| crystal | symmetry | functional | ΔEf [eV/atom] |
|---|---|---|---|
| Cd3O10Te3 | P21, #4 | MACE-MPA-0+D3(BJ) (machine-learned potential) | -1.27 |
| Ag2CdGeSe4 | Aem2, #39 | PET-OMat-S (machine-learned potential) | -0.31 |
| MoSi4V | C2/m, #12 | r2SCAN | -0.42 |
| SnHgSTe | R3m | PBEsol | -0.07 |